Formula; Symmetry; observed; Theory; Optical refractive index; Birefringence magnitude
Sr4I5F3; P-62m, No. 189; -; r²SCAN, of the electrons alone, at long wavelengths; 1.895; 0.028
ScAlO3 (scandium orthoaluminate); C2/m, No. 12; -; r²SCAN, of the electrons alone, at long wavelengths; 1.874; 0.105
Ta4KO8F5; C222_1, No. 20; -; r²SCAN, of the electrons alone, at long wavelengths; 1.862; 0.081
AcTlSe2; I4_1/amd, No. 141; -; r²SCAN, of the electrons alone; 2.688; 0.260
Cs2WO4 (caesium tungstate); P-3m1, No. 164; -; r²SCAN, of the electrons alone, at long wavelengths; 1.628; 0.015
WNbTlO6; R3m, No. 160; -; r²SCAN, of the electrons alone, at long wavelengths; 2.390; 0.159
Ca10O(PO4)6; P-6; Ca10O(PO4)6 (voelckerite (apatite group)): refractive index 1.633 (at 589 nm); r²SCAN, of the electrons alone, at long wavelengths; 1.674; 0.004
LiClO4 (lithium perchlorate); Pnma, No. 62; -; r²SCAN, of the electrons alone, at long wavelengths; 1.520; 0.004